With r2SCAN+rVV10, we obtain for CuAsSe2 [Cm, monoclinic] an electronic DOS at the Fermi energy of 0.093 per eV per atom.
With r2SCAN, we obtain for Bi6Ti3RuO18 [P1] an electronic DOS at the Fermi energy of 0.16 per eV per atom.
Calculations on BaCu2Sn [P63/mmc] with r2SCAN yield an electronic DOS at the Fermi energy of 0.36 per eV per atom.
Calculations on CsK4Pd3F12 [Im-3] with r2SCAN yield an electronic DOS at the Fermi energy of 0.56 per eV per atom.